Q: What does HSE06 hybrid DFT give for ilmenite-type O3SnZn (remark: or more)?
A: The minimum vertical separation between the two lowest conduction bands near the CBM (HSE06) is 3 eV.

Task: estimate the HSE06 hybrid DFT result for α-Ga2O3 (R-3c) (remark: or more).
Answer: minimum vertical separation between the two lowest conduction bands near the CBM (HSE06) 3 eV

Q: What does HSE06 hybrid DFT give for Mg4O7Zn3 (C2/m, monoclinic) (remark: or more)?
A: The minimum vertical separation between the two lowest conduction bands near the CBM (HSE06) is 3 eV.